{"formula": "Na2BiInS4", "sg": "P2/c, monoclinic", "xc": "r2SCAN+rVV10", "magnetic moment per atom [μB per atom]": 0.0}
{"formula": "PrNiSb2", "sg": "P4/nmm, tetragonal", "xc": "r2SCAN", "remark": "4f moments left out", "magnetic moment per atom [μB per atom]": 0.0}
{"formula": "Li3AgZn2Ge2O8", "sg": "P222", "xc": "r2SCAN", "magnetic moment per atom [μB per atom]": 0.0}
{"formula": "ilmenite-type NaNbO3", "sg": "R-3", "xc": "r2SCAN", "magnetic moment per atom [μB per atom]": 0.0}
{"formula": "RhBi2", "sg": "I4/mmm", "xc": "r2SCAN+rVV10", "magnetic moment per atom [μB per atom]": 0.0}
{"formula": "Ag11AuV12F72", "sg": "P2/m, monoclinic", "xc": "r2SCAN", "magnetic moment per atom [μB per atom]": 0.0}
{"formula": "BaC6", "sg": "P63/mmc, hexagonal", "xc": "r2SCAN", "magnetic moment per atom [μB per atom]": 0.0}
{"formula": "Zr2Ru5Ga2", "sg": "Cmcm, orthorhombic", "xc": "r2SCAN", "remark": "the magnetic order is undecided", "magnetic moment per atom [μB per atom]": 0.1}
{"formula": "Al2TiO5", "sg": "C2/m", "xc": "r2SCAN", "magnetic moment per atom [μB per atom]": 0.0}
{"formula": "Y2AuIn", "sg": "Fm-3m, cubic", "xc": "r2SCAN", "magnetic moment per atom [μB per atom]": 0.0}
{"formula": "Ag4Zn2Br7Cl", "sg": "P-43m, cubic", "xc": "r2SCAN", "magnetic moment per atom [μB per atom]": 0.0}
{"formula": "Zr2BN", "sg": "P63/mmc, hexagonal", "xc": "r2SCAN", "magnetic moment per atom [μB per atom]": 0.0}
{"formula": "Mg5TeSe4", "sg": "I4/mmm, tetragonal", "xc": "r2SCAN", "magnetic moment per atom [μB per atom]": 0.0}
{"formula": "K2NiTeO6", "sg": "P-3m1, trigonal", "xc": "r2SCAN+U", "magnetic moment per atom [μB per atom]": 0.0}
{"formula": "Sc3RuBr4", "sg": "I41/a, tetragonal", "xc": "r2SCAN+rVV10", "magnetic moment per atom [μB per atom]": 0.1}
{"formula": "TiRe2FeAl2", "sg": "C2/m", "xc": "r2SCAN", "magnetic moment per atom [μB per atom]": 0.0}
{"formula": "VSi2O6", "sg": "C2", "xc": "r2SCAN+U", "remark": "the magnetic order is undecided", "magnetic moment per atom [μB per atom]": 0.1}
{"formula": "Hf3Ti2Si3", "sg": "P63/mcm, hexagonal", "xc": "r2SCAN", "remark": "the magnetic order is undecided", "magnetic moment per atom [μB per atom]": 0.0}
{"formula": "Tl3Si26", "sg": "P-3m1", "xc": "r2SCAN+rVV10", "magnetic moment per atom [μB per atom]": 0.0}
{"formula": "BaTiN2", "sg": "Cmce, orthorhombic", "xc": "r2SCAN+rVV10", "magnetic moment per atom [μB per atom]": 0.0}
{"formula": "Cd3BeS8", "sg": "R3, rhombohedral", "xc": "r2SCAN", "magnetic moment per atom [μB per atom]": 0.0}
{"formula": "Ho6Ni13Ga3", "sg": "R-3m, rhombohedral", "xc": "r2SCAN", "remark": "4f moments left out; the magnetic order is undecided", "magnetic moment per atom [μB per atom]": 0.0}
{"formula": "La2RuIr3", "sg": "P-3m1, trigonal", "xc": "r2SCAN+rVV10", "remark": "the magnetic order is undecided", "magnetic moment per atom [μB per atom]": 0.0}
{"formula": "Li3BiZn2O6", "sg": "C2/m, monoclinic", "xc": "r2SCAN+rVV10", "magnetic moment per atom [μB per atom]": 0.0}